Computed values

Crystal & Case & Method & Remark & Total energy with respect to the AcBbA BcCaB configuration [meV per unit cell] & Perpendicular distance between facing atomic planes of neighbouring layers [Å] \\
\hline
bilayer of α-In2Se3-type Al2Te3 (fourfold side down) on α-In2Se3-type Al2Te3 (fourfold side up) midway between AcBbA BcCaB and AcBbA CaAbC stacking & sites lettered from the bottom, anions in capitals & rev-vdW-DF2 & not checked against measurements; sensitive to the choice of valence shells & 19.46 & 3.622 \\